r²SCAN (on a learned potential's structures, which DFT didn't relax again where its forces were small, with any size correction from that potential's own relaxations) gives Rb3Ta(O2)4 in I-42m (remark: here with no correction for the supercell's size) an E_m (H_i, 3D) of 0.737 eV.
r²SCAN (on a learned potential's structures, which DFT didn't relax again where its forces were small, with any size correction from that potential's own relaxations) predicts that ZnGaAlO₄ in No. 74 has an E_m (H_i, 3D) of 0.531 eV.
r²SCAN (on a learned potential's structures, which DFT didn't relax again where its forces were small, with any size correction from that potential's own relaxations) gives In₆WO₁₂ in No. 148 an E_m (H_i, 3D) of 0.802 eV.
r²SCAN+U (on a learned potential's structures, which DFT didn't relax again where its forces were small, with any size correction from that potential's own relaxations) gives KMoO(PO4)Cl in P4/nmm (remark: here with no correction for the supercell's size) an E_m (H_i, 3D) of 0.802 eV.
r²SCAN (on a learned potential's structures, which DFT didn't relax again where its forces were small, with any size correction from that potential's own relaxations) predicts that monoclinic GaAlO₃ in No. 12 (ion: H, by: interstitial, directions: 3) has an E_m (H_i, 3D) of 1.308 eV.
r²SCAN (on a learned potential's structures, which DFT didn't relax again where its forces were small, with any size correction from that potential's own relaxations) predicts that NaInSi2O6 in C2/c has an E_m (H_i, 3D) of 1.373 eV.
r²SCAN (on a learned potential's structures, which DFT didn't relax again where its forces were small, with any size correction from that potential's own relaxations) gives CaFe2O4-type strontium indate an E_m (H_i, 3D) of 1.056 eV.
r²SCAN+U (on a learned potential's structures, which DFT didn't relax again where its forces were small, with any size correction from that potential's own relaxations) predicts that Sc₂V₃O₈ in No. 2 (remark: here with no correction for the supercell's size) has an E_m (H_i, 3D) of 1.198 eV.
r²SCAN+U (on a learned potential's structures, which DFT didn't relax again where its forces were small, with any size correction from that potential's own relaxations) predicts that La₂FeGaO₆ in No. 14 has an E_m (H_i, 3D) of 0.475 eV.
r²SCAN (on a learned potential's structures, which DFT didn't relax again where its forces were small, with any size correction from that potential's own relaxations) gives InV₃O₉ in No. 15 (remark: here with no correction for the supercell's size) an E_m (H_i, 3D) of 0.739 eV.
r²SCAN (on a learned potential's structures, which DFT didn't relax again where its forces were small, with any size correction from that potential's own relaxations) predicts that Ba₂Sc₂O₅ in No. 55 has an E_m (H_i, 3D) of 1.014 eV.
r²SCAN+U (on a learned potential's structures, which DFT didn't relax again where its forces were small, with any size correction from that potential's own relaxations) gives γ-Fe₂WO₆ an E_m (H_i, 3D) of 1.224 eV.
r²SCAN+U (on a learned potential's structures, which DFT didn't relax again where its forces were small, with any size correction from that potential's own relaxations) gives CaScTi(PO4)3 in R3c an E_m (H_i, 3D) of 0.917 eV.
r²SCAN (on a learned potential's structures, which DFT didn't relax again where its forces were small, with any size correction from that potential's own relaxations) predicts that MgZn₃O₄ in No. 31 (ion: H, by: interstitial, directions: 3) (remark: here with no correction for the supercell's size) has an E_m (H_i, 3D) of 0.747 eV.
r²SCAN (on a learned potential's structures, which DFT didn't relax again where its forces were small, with any size correction from that potential's own relaxations) gives inverse spinel Zn2SnO4 in Imma an E_m (H_i, 3D) of 0.954 eV.